DFT results

1. gas-phase dissociation InBr3(PMe3) → InBr3 + PMe3: ωB97M-V//ωB97X-D3(BJ) (remark: not checked against measurements) dissociation energy at 0 K 1.43 eV
2. surface reaction NH2NH_ads → NH2N_ads + H_ads on single-crystal Ru(10-11): optB88-vdW//rev-vdW-DF2 (remark: not checked against measurements) reaction energy relative to isolated adsorbed species, without coadsorbate interactions -0.05 eV
3. H-decorated N_Si near the (001) Si–Al2O3 interface, distance from interface 1 3.5 Å, within Si, upper (001) face adjoining Al2O3: HISS (remark: one site in one model; shallow levels aren't counted; the passivant doesn't stay bonded at the defect) single stable charge state over the full range of EF in the Si gap 0.00 e
4. Si(100)(2×1)-Cl, one Cl atop each dimer atom, etch step (*Ge)2SiCl2 + HCl(g) → (*Ge)SiCl3 + *GeH (HCl breaking the Si-Ge back bond; once the site has reacted with 1 Cl2; Ge in place of two of the site's Si neighbours), 1.18 nm^2 surface supercell: r2SCAN+rVV10 (remark: this method missed its lab check on barriers; a lower path may exist; includes the strain of a crowded layer) activation barrier relative to the adsorbed state 1.86 eV, transition-state energy relative to the separated reactants 1.68 eV, activation energy of the reverse reaction 1.76 eV, largest cumulative energy rise between any state and a later one on the reaction pathway 1.86 eV
5. the transition state of the gas-phase silylation SiH2Cl2 + Si2Cl6 → SiH2ClSiCl3 + SiCl4, singlet path: ωB97X-D3(BJ) length of the forming Si–Cl bond 2.15 angstrom, Mayer bond order of the forming Si-Cl bond 0.85
6. gaseous InF3⁺, doublet, cation of: indium trifluoride: ωB97X-D3(BJ) In Hirshfeld charge 1.29 e, Hirshfeld q_min(F) -0.20 e, maximum Hirshfeld atomic charge q_max(F) -0.05 e, Hirshfeld spin population ρ_spin(In) -0.01, lowest Hirshfeld spin population on a single F atom -0.01, highest Hirshfeld spin population among the fluorine atoms 0.50
7. amorphous In-Ga-Zn oxide (In:Ga:Zn = 4:1:1), nearest metal to an H on metal at an O vacancy holding one H (charge +1): r2SCAN ΔSCF (remark: not checked against measurements; a learned potential made the glass; without the cell's charged background, about 0.2 eV higher per unit of positive charge; some sites include a lasting rearrangement of the glass) mean In 3d core-level binding-energy shift over 8 In sites (relative to the In mean in the defect-free film) 0.16 eV, lower end of the range of In 3d binding-energy shifts ΔEb at 8 In sites (zero at the In mean of the film without defects) -0.09 eV, In 3d BE shift vs. the defect-free film's In mean (highest of 8 sites occupied by In) 0.49 eV, mean core-level binding-energy shift ΔEB of In 3d (5 sites bonded to 4 O and 1 H, zero at the In average of the defect-free film) 0.15 eV, mean core-level binding-energy shift ΔEB of In 3d (3 sites bonded to 5 O and 1 H, zero at the In average of the defect-free film) 0.18 eV
8. gaseous TeO2F2⁺, doublet, cation of: difluorodioxotellurium: ωB97X-D3(BJ) shortest Te–O bond length (central atom to ligand) 1.742 angstrom, max. central atom-ligand distance d(Te-O) 1.898 angstrom, distance between the central Te atom and a coordinating F atom 1.808 angstrom, angle between two Te–F bonds 97 degrees, smallest F–Te–O bond angle 100 degrees, maximum F-Te-O angle 118 degrees
9. amorphous 1:3:6 indium-gallium-zinc oxide, O atom (bonded to 1 Ga and 3 Zn at 1.83 to 2.48 Å), sample 1, generated by quenching, no defect introduced: r2SCAN with semicore states (remark: such values missed their lab check; a learned potential made the glass) ¹⁷O QCC (C_Q) 3.76 MHz
10. gas-phase dissociative ionization e⁻ + InMe(iPr) → InMe⁺ + iPr + 2 e⁻: CCSD(T)//ωB97X-D3(BJ) (remark: not checked against measurements) thermochemical threshold Eth(0 K) 8.13 eV
11. one iron atom on an unsupported 1H-WSe2 monolayer with a pair of selenium vacancies stacked directly above one another in the two faces, at its landing site: r2SCAN+rVV10 q_Bader(Fe) 0.31 e, Hirshfeld atomic spin moment, Fe 2.81 μ_B, total spin moment M_tot 2 μ_B, distance of closest approach between Fe and W atoms 2.50 angstrom
12. a 4-atom Sn cluster on bare MgO(100), lowest form found, unreacted with the surface: rev-vdW-DF2 (remark: the same calculation in r2SCAN+rVV10 missed its lab check; the flat form isn't level) average adatom–adatom binding energy per atom of the cluster, isolated-adatom reference (positive = attractive) 1.38 eV, E_detach (one atom to an isolated adatom) 2.31 eV, ΔE of fission into supported clusters of size 2 and 2 1.73 eV
13. organosilicate glass (SiCOH) with CH3/Si = 1/3 (Si30C10O55H30 model), reaction Si-CH3 + H2 → Si-H + CH4 of one molecule with one Si-CH3 bond, site-averaged over 3 representative bonds: r2SCAN+rVV10 (remark: barely checked against measurements; the glass is a bond-switching model; probably about 0.2 eV too low, to judge by coupled cluster on molecules) reaction barrier measured from the free molecule and the empty glass 2.92 eV, transition-state energy above the molecule's lowest state beside the bond 2.97 eV
14. hydroxylated m-ZrO2(-111) surface (4.5 bridging OH/nm²), reaction [C4H10O3P]H* + HfCl4 → [C4H10O3P]HfCl3* + HCl at a full inhibitor layer of butylphosphonic acid (bound by BuPO3H2 + OH* → PC4H10O3* + H2O; 4.5 per nm²), less one molecule per cell,, simulation cell cross-section 1.33 nm²: r2SCAN+rVV10 (remark: not checked against measurements; an unconfirmed saddle; the reference layer relaxed to a lower form) transition-state energy relative to the separated reactants 0.13 eV, activation energy from the adsorbed state 0.60 eV
15. solid Sb4O6 (SMILES [O]1[Sb]2[O][Sb]3[O][Sb]1[O][Sb]([O]2)[O]3), molecular crystal, space group Fd-3m, 2 formula units per primitive cell: rev-vdW-DF2 (remark: this method missed its lab check on differences between like compounds; probably too high, as the crystal has no thermal expansion or disorder) subl. entropy (298 K, 1 bar) 199 J/(mol K)
16. intermetallic HfAl (space group Cmcm), missing Al atom (V_Al): PBEsol + dilute-defect thermodynamics (remark: not checked against measurements) effective E_f of the defect in stoichiometric material at low T 2.24 eV
17. gas-phase reaction BMe2(NH2) → BMe2 + NH2: PBE0-D3(BJ) (remark: not checked against measurements) ΔH_diss(298 K) of the bond 555.4 kJ mol⁻¹, reaction entropy ΔSr (298 K, 1 bar) 179 J/(mol K)
18. amorphous InGaZnO4 generated with a cooling rate of 270 K/ps, Ga atom (bonded to 4 O; 3.58 Å from the defect) at an O vacancy (charge 0; the missing O was bonded to 1 In and 2 Zn; nearest metals Zn at 1.7 Å, Zn at 1.7 Å, In at 2.5 Å, Ga at 3.6 Å and Zn at 3.6 Å): DFT-r2SCAN (remark: not checked against measurements; a learned potential made the glass; with the core hole its sign may differ) ΔEB(Ga 1s, initial state) with respect to the pristine-film Ga average 0.14 eV, initial-state Ga 1s core-level binding energy shift relative to the same atom in the defect-free structure 0.04 eV
19. CF adsorbed on bare α-Al2O3(0001), coverage 0.73 per nm², intact: HSE06-D3//r2SCAN+rVV10 (remark: not checked against measurements; at best metastable, as a reacted form is lower in r2SCAN+rVV10) Ead (negative values indicate attraction to the surface) -1.65 eV
20. reaction RuCp2* → Ru(Cp)* + (Cp)* on Al-terminated RuAl(100): rev-vdW-DF2 (remark: this method puts whole depositions too far uphill) reaction energy relative to isolated adsorbed species, without coadsorbate interactions -1.90 eV
21. Pca2₁ HfO2 with 18.8% Nd on cation sites, compensated by vacancies on 4.69% of O sites, fully relaxed Hf26Nd6O61 supercell, one special quasi-random structure: r2SCAN+rVV10 (remark: not checked against measurements; the polar phase is strongly distorted) unit-cell edge length a 5.268 angstrom, lattice constant b 5.118 angstrom, cell length c 5.164 angstrom
22. a-HfO2 on a-Al2O3, Hf atom (bonded to 5 O at 2.02 to 2.34 Å and 1 Hf at 3.43 Å; 1.9 Å from the defect's centre; 2.2 Å into the amorphous HfO2 from the interface) at an O vacancy (charge 0; 3.1 Å into the amorphous HfO2 from the interface) in a stack: PBEsol ΔSCF on HSE06 geometries (remark: atoms' shifts narrowly missed their lab check; one small model of the interface; the frozen core made Hf's shifts 21% too large in test molecules) change in the same atom's Hf 4f binding energy on introducing the defect 0.12 eV, Hf 4f chemical shift due to initial-state effects, relative to the same atom in the defect-free system 0.53 eV, ΔEB^final(Hf 4f), screening term only, vs. the same atom without the defect -0.41 eV
23. titanium phosphide TiP2 (space group Pnma): rev-vdW-DF2 (remark: not checked against measurements) ΔEf (from solid Ti and black phosphorus) -0.88 eV/atom
24. CHOH(a) → COH(a) + H(a) on the Si-terminated (111) face of TiSi2, Strukturbericht C54: optB88-vdW//rev-vdW-DF2 (remark: not checked against measurements) reaction energy relative to isolated adsorbed species, without coadsorbate interactions 0.17 eV
25. tantalum phosphide TaP (space group I41md), unsupported (100) film with a thickness of 0.5 nm, made, 3-atomic-layer-thick film: RPBE on rescaled r2SCAN geometries highest atom-resolved magnetic moment 0.27 μ_B, lowest signed atom-resolved magnetic moment (positive along the largest moment) -0.02 μ_B, net total of the atom-resolved magnetic moments (12-atom cell) 0.54 μ_B
26. Ni substituting for Si at the Σ3 (111)[1-10] symmetric tilt grain boundary in fluorite NiSi2, substituting on the most open Si site, one antisite atom per 0.88 nm²: DFT-r2SCAN (remark: not checked against measurements) segregation energy relative to a substitutional site in bulk NiSi2 (negative = favorable segregation) 2.26 eV
27. gas-phase dissociative electron attachment e⁻ + ReO2(OMe) → ReO2⁻ + OCH3: CCSD(T)//ωB97X-D3(BJ) (remark: not checked against measurements; some of this molecule's thresholds have a large triples correction) thermochemical threshold Eth(0 K) 2.42 eV
28. cleavage of the Si–N bond in the silicon nitride model cluster Si(NH2)3-NHSiH3 by aqueous HF2⁻ in the presence of NH4⁺, associative mechanism, 3 additional explicit waters, preformed etchant complex at 1 mol/L: ωB97M-V/SMD//B3LYP-D4 (remark: this method missed its lab check; probably overstates the barrier, as another protonated group would leave first; ωB97M-V's Si-N barriers are far below those from measured etch rates) electronic part (gas phase) of the Gibbs activation barrier at 25 °C 56.5 kJ mol⁻¹, continuum solvation term of the activation Gibbs energy ΔG‡ at 25 °C -2.4 kJ mol⁻¹, zero-point energy contribution to the Gibbs free energy of activation at 25 °C -12.6 kJ mol⁻¹, thermal enthalpy component of the free energy barrier at 25 °C -1.2 kJ mol⁻¹, −TΔS contribution to ΔG‡ at 25 °C 2.4 kJ mol⁻¹
29. a Si dangling bond (backed by three Si) near the interface of SiO2 on Si(001), 0.7 Å into the Si from interface 2, total charge +1, reaction: Si-H + H on an anion → bare Si + H2: DFT-r2SCAN (remark: one path at one site in one model; the same calculation in HSE06 missed its lab check) saddle-point energy measured from the separated neutral dangling bond, H2 in vacuum and a hole at the valence band maximum of silicon 0.67 eV, FS energy vs. bare neutral DB, H2(g) and a hole at the Si VB edge 0.29 eV
30. Cl-covered CoSi(100) surface with Co/Si termination (atomic Cl adlayer), cell cross-section 1.17 nm^2: r2SCAN+rVV10//rev-vdW-DF2 (remark: not checked against measurements; the slab's lower magnetic state isn't used) integral formation energy per adsorbate at 0.9 nm⁻², referred to gaseous Cl2 -2.24 eV, integral formation energy per adsorbate at 3.4 nm⁻², referred to gaseous Cl2 -2.23 eV, integral formation energy per adsorbate at 5.1 nm⁻², referred to gaseous Cl2 -2.20 eV, integral formation energy per adsorbate at 6.0 nm⁻², referred to gaseous Cl2 -2.08 eV, integral formation energy per adsorbate at 6.8 nm⁻², referred to gaseous Cl2 -1.99 eV
31. amorphous HfO2 surface bearing 6.7 OH groups per nm², reaction O-H* + Hf(MeCp)2Me(OMe) → O-Hf(MeCp)2(OMe)* + CH4 (Hf(MeCp)2Me(OMe) = methoxo(methyl)bis(methylcyclopentadienyl)hafnium) at a full inhibitor layer of acetylacetone (enol) (bound by Hacac + OH* → C5H7O2* + H2O; 3.3 per nm²), simulation cell cross-section 1.19 nm²: optB88-vdW//r2SCAN+rVV10 (remark: not checked against measurements; a higher saddle may lie on the way; a spectator ligand has slipped on or left its metal; a surface atom is drawn up, over an unknown barrier; an unconfirmed saddle; one patch of a glass that a learned potential made) transition-state energy relative to the separated reactants 1.63 eV, activation energy from the adsorbed state 2.64 eV, inhibitor-induced shift in transition-state energy (inhibited minus uninhibited surface, each at its best site) 2.28 eV
32. amorphous Ta2O5 surface bearing 4.7 OH groups per nm², reaction MoF6 → MoF5* + F* (with one of the surface's O pulled off it and onto the Mo in the product's settled form), 1.27 nm² periodic slab, gas held at 10 Pa: transition-state theory on r2SCAN+rVV10 (remark: this method missed its lab check on sticking probabilities; includes a surface proton's move; one patch of a glass that a learned potential made; the product can fall back, so it assumes a further step that takes 1 s; the slab has a lower form; with estimated vibrations) log10(r_net / s⁻¹) per site at 150 °C, competing reactions neglected 1.9, log10(r_net / s⁻¹) per site at 250 °C, competing reactions neglected 1.5, log10(r_net / s⁻¹) per site at 350 °C, competing reactions neglected 0.0, log10(r_net / s⁻¹) per site at 450 °C, competing reactions neglected -1.9